Simulation summary

| compound | system | functional | remark | result |
|---|---|---|---|---|
| interstitial O in amorphous In-Ga oxide (In:Ga = 3:1) | at a site where it rests at charge 0 as a peroxide ion, with O bonded to Ga at 2.07 Å, In at 2.25 Å, In at 2.61 Å, and O bonded to In at 2.05 Å, In at 2.19 Å | DD-PBE0 | a learned potential made the glass; not checked against measurements, and a related check on crystals missed; a single hole may be bound too weakly; one site in one model | effective correlation energy U -0.31 eV |
| acid hydrolysis of the P–F bond in [PH(O)2–F]⁻ by H3O⁺ in aqueous solution | associative attack at 1 molar etchant, with 3 more water molecules included explicitly | ωB97M-V/SMD//B3LYP-D4 | this method missed its lab check; probably too high, as the hydronium must stay beside the bond | electronic energy of the reactant complex relative to the separated reactants -58.6 kJ/mol; electronic energy of the first transition state relative to the separated reactants (P-O forms and H transfer) 24.9 kJ/mol; electronic energy of the first intermediate relative to the separated reactants (adduct) 19.0 kJ/mol; electronic energy of the second transition state relative to the separated reactants (H transfer) 19.7 kJ/mol; electronic energy of the second intermediate relative to the separated reactants (adduct) -13.8 kJ/mol; electronic energy of the third transition state relative to the separated reactants (P-F breaks and 2 H transfers) 5.9 kJ/mol |